PET-OMat-S (machine-learned potential) gives orthorhombic Cs2ZnClI3 (Immm) a lowest zone-centre optic mode frequency (negative when imaginary) of -131.6 cm-1.
DD-r²SCANH predicts that trigonal Sr2MgTe3 (P-3m1) (ordered, space group P3m1, 17% unlike pairs) has a computed energy gap of 2.35 eV.
DFT (PBEsol) predicts that rock-salt InP has an average DOS within approximately ±0.2 eV of the Fermi level of 0.526 states/eV per atom and a ⟨vF⟩ of 7.544 10⁵ m/s.
DFT (PBEsol) predicts that tetragonal Mn5Rh (P4/mmm) has an average DOS within approximately ±0.2 eV of the Fermi level of 1.329 states/eV per atom, a degree of spin polarisation around EF of 74.79 %, a VRH shear modulus G of 74.69 GPa, an aggregate Young's modulus Y (VRH) of 198.2 GPa, an elastic stiffness constant C11 of 230.9 GPa and an elastic stiffness constant C12 of 183.0 GPa.